| Formula | Space group | Functional | Remark | Highest-frequency Γ mode without LO–TO splitting [1/cm] |
|---|---|---|---|---|
| InGa3Al2P6 | #156 | PET-OMAD-S (machine-learned potential) | without LO-TO splitting | 444 |
| Ag4Ga7Al | Amm2 | PET-OMat-S (machine-learned potential) | without LO-TO splitting | 215 |